DFT results

Crystal	Symmetry	Case	Functional	Remark	Result
Ta4MoSb4	I4/m	-	r²SCAN	-	net moment 0.00 μB/atom
Sr-Ga compound SrGa5	P6/mmm	(20-21) facet	r2SCAN+rVV10	perhaps lowered by a distortion	surface energy 0.66 J/m2